First-principles data

Ti2TcRu (Fm-3m) by r2SCAN → imaginary part of the dielectric constant due to interband transitions at 3 eV 32, imaginary part of the dielectric constant due to interband transitions at 5 eV 15
C₁₆H₁₂Ca₃N₂O₁₆ (P1̄) by r2SCAN+rVV10 → n-type DOS effective mass 6.0 m_e, effective density of states in the conduction band at 300 K 3.7e+20 cm⁻³, splitting between the lowest and second-lowest conduction bands 0.26 eV, effective mass of holes 7.7 m_e, valence band DOS mass 6.1 m_e, NV (300 K) 3.8e+20 cm⁻³
palmierite-type Ba3Nb2O8 (R-3m) by GW (G₀W₀@r2SCAN) → calculated Eg 6.71 eV
Y₂NiTiO₆ (yttrium nickel titanium oxide) (R3) by r2SCAN+U → closest Ti–O contact distance 1.92 Å, closest Ni–O contact distance 2.04 Å, closest Y–O contact distance 2.21 Å
YFeSn2 (P-1) by r2SCAN → elastic constant C44 13.7 GPa, elastic constant C55 35.5 GPa, elastic constant C66 30.9 GPa, elastic constant C14 -2.7 GPa, elastic constant C15 -1.1 GPa, elastic constant C16 2.0 GPa
Zr₄InC₃ (zirconium indium carbide) (P6₃/mmc) by r2SCAN → Fermi-level density of states 0.21 per eV per atom
La8Ru3Ir2 (C2/m) by r2SCAN → N(EF) including spin-orbit coupling 0.34 per eV per atom, cohesive energy with SOC 5.18 eV atom⁻¹
Sr9Ni7O21 (P1) by r2SCAN+U → ΔEf -2.06 eV atom⁻¹
PtCu₂ intermetallic (I4₁/amd) by r2SCAN → electron occupation of the 5d subshell per platinum atom 9.2, occupied Pt 5d band center relative to the Fermi level -3.13 eV, electron occupation of the 3d subshell per copper atom 9.8, occupied Cu 3d band center relative to the Fermi level -2.48 eV
SrCa₃Au intermetallic (Cm) by r2SCAN (remark: metallic, and in good metals electrons carry most of the heat) → B/G 2.37, vl 3.02 km/s, shear sound velocity 1.57 km/s, average speed of sound 1.76 km/s, Debye temperature (ΘD) 157 K, minimum lattice thermal conductivity κ_min 0.31 W/(m K)
ZrTi4Ni2 (Cmmm) by r2SCAN → plasma frequency ωp 3.60 eV, root-mean-square Fermi velocity 2.66 ×10⁵ m/s, resistivity–mean free path product (ρλ) 10.9 ×10⁻¹⁶ Ω m², ωp,min 2.49 eV, highest plasma frequency ωp in any direction 4.11 eV, ρ × λ (best axis) 7.96 ×10⁻¹⁶ Ω m²
LiTi2(AsO4)3 (R-3c) by r2SCAN → valence-band separation Ev1 − Ev2 0.04 eV
Sc₅SnTe₅ (scandium tin telluride) (C2/m), Sn-119 Moessbauer spectrometry by r2SCAN+rVV10 → Sn isomer shift δ (vs. CaSnO₃ or SnO₂) 1.89 mm/s, Sn quadrupole splitting -0.26 mm/s, Vzz(Sn) 3.09 ×10²¹ V/m², (Vxx − Vyy)/Vzz at the Sn site 0.19
Sc₄NiPt₃ intermetallic (Pmmm) by r2SCAN → energy width ΔE of the hyperbolic window 0.00 eV, mean ε2 over 800–2500 nm (interband only, no Drude term) 11
Y₂Rh₅ZnB₂ (yttrium rhodium zinc boride) (P4/mbm) by r2SCAN → ΔEf -0.80 eV atom⁻¹
KCuSbI6 (C2) by r2SCAN+U+rVV10 → Cu quadrupolar coupling constant CQ (absolute value) 11.4 MHz, highest Cu NQR frequency 6.48 MHz, Vzz(Sb) 2.78 ×10²¹ V/m², (Vxx − Vyy)/Vzz at the Sb site 0.23, Sb quadrupolar coupling constant CQ (absolute value) 36.4 MHz, highest Sb NQR frequency 10.8 MHz
Ba₂LaBiO₆ (barium lanthanum bismuth oxide) (R3̄) by r2SCAN → r2SCAN band gap without spin-orbit coupling 2.78 eV [measured: Ba2LaBiO6 (phase not stated): optical gap 1.77 eV (powder, square-root (indirect-type) extrapolation, diffuse reflectance)]
Cu5Au4Zn (C2/m) by r2SCAN → elastic constant C11 214 GPa, elastic constant C12 137 GPa, elastic constant C13 111 GPa, elastic constant C22 192 GPa, elastic constant C23 135 GPa, elastic constant C33 213 GPa
Hf3PtAl3Si2 (P-62m) by r2SCAN (remark: metallic, and in good metals electrons carry most of the heat) → κe at 300 K (Wiedemann–Franz, PBEsol) 5.4 W/(m K), B/G 2.59, vl 4.83 km/s, shear sound velocity 2.44 km/s, average speed of sound 2.73 km/s, Debye temperature (ΘD) 319 K, minimum lattice thermal conductivity κ_min 0.83 W/(m K)
RbK₂InCl₄ (rubidium potassium indium chloride) (P2/m) by HSE06 → calculated Eg 4.27 eV
Sr₂CoIrO₆ (strontium cobalt iridium oxide) (P1̄) by r2SCAN+U → calculated hydrostatic deformation potential of the lowest direct gap (dE/d ln V) 0.25 eV, d ln μ/d ln V of the magnetic moment μ 0.18, bulk modulus B 145 GPa
Y(CH3ON)2(HCO2)3 (C2) by r2SCAN → electron occupation of the 2p subshell per carbon atom 2.0, occupied C 2p band center relative to the valence band maximum -5.59 eV, electron occupation of the 2p subshell per oxygen atom 4.7, occupied O 2p band center relative to the valence band maximum -2.73 eV
Ca₃Rh₆As₅ (calcium rhodium arsenide) (Pmmn) by r2SCAN → calculated Eg 0.00 eV
CsF₄ (cesium fluoride) (P2₁/c) by r2SCAN → convex hull distance ΔE_hull 18 meV/atom, cohesive energy Ec 2.10 eV atom⁻¹, mass per unit volume 3.41 g/cm3
Y2ScRuGa3Ge2 (Amm2) by r2SCAN → reflection dip wavelength λ_dip 580 nm, reflectance at the dip 46 %
Ba2Sc2O5 (C2/c) by r2SCAN → valence-band separation Ev1 − Ev2 0.03 eV
C₁₀H₈Cu₂N₈ (P2₁/c) by r2SCAN+rVV10 → average QTAIM atomic volume of Cu 13.4 Å^3, average QTAIM atomic volume of C 10.1 Å^3, average QTAIM atomic volume of N 13.0 Å^3, average QTAIM atomic volume of H 6.1 Å^3
BiInMoO₆ (bismuth indium molybdenum oxide) (P3̄1c) by r2SCAN → In quadrupolar coupling constant CQ (absolute value) 88.9 MHz, highest In NQR frequency 14.8 MHz, Vzz(Mo) 2.71 ×10²¹ V/m², (Vxx − Vyy)/Vzz at the Mo site 0.00, Mo quadrupolar coupling constant CQ (absolute value) 1.44 MHz, highest Mo NQR frequency 0.432 MHz
V₂FeAl intermetallic (I4/mmm) by r2SCAN → imaginary part of the dielectric constant due to interband transitions at 0.5 eV 60, imaginary part of the dielectric constant due to interband transitions at 0.75 eV 43, imaginary part of the dielectric constant due to interband transitions at 1 eV 41, imaginary part of the dielectric constant due to interband transitions at 1.25 eV 35, imaginary part of the dielectric constant due to interband transitions at 1.5 eV 29, imaginary part of the dielectric constant due to interband transitions at 2 eV 21
Rb₂CeUO₆ (rubidium cerium uranium oxide) (Fm3̄m) by r2SCAN → V/N 16.5 A^3/atom
TiMnRu₂ intermetallic (P4/mmm) by r2SCAN → (Vxx − Vyy)/Vzz at the Ru site 0.90, Ru quadrupolar coupling constant CQ (absolute value) 14.7 MHz, highest Ru NQR frequency 3.95 MHz
MgNiSn₂ intermetallic (Cmcm) by r2SCAN → Vzz(Mg) -1.38 ×10²¹ V/m², (Vxx − Vyy)/Vzz at the Mg site 0.85, Mg quadrupolar coupling constant CQ (absolute value) 6.65 MHz, highest Mg NQR frequency 1.80 MHz, Vzz(Ni) -0.66 ×10²¹ V/m², (Vxx − Vyy)/Vzz at the Ni site 0.15